DFT results

| Compound | Space group | Method | Bulk modulus [GPa] |
|---|---|---|---|
| Mg3Sc3Tl2 | Amm2 | MACE-MPA-0 (machine-learned potential) | 45 |
| SnAgLi2 | Fm-3m | DFT (LDA) | 62 |
| Al2Ga2SbPAs2 | Ama2 | PET-OMat-S (machine-learned potential) | 61 |
| Fe5Co3Ni2 | Cmmm | SevenNet-l3i5 (machine-learned potential) | 233 |
| Ta2S5 | I4/mmm | PET-MAD-S 1.6 (machine-learned potential) | 63 |
| In2GaSb3 | P3m1 | DFT-r2SCAN | 46 |
| ordered In0.75Ga0.25S | Pm | PBE+D3(BJ) | 31 |
| Sn2HfBa3O9 | P-3m1 | SevenNet-l3i5 (machine-learned potential) | 147 |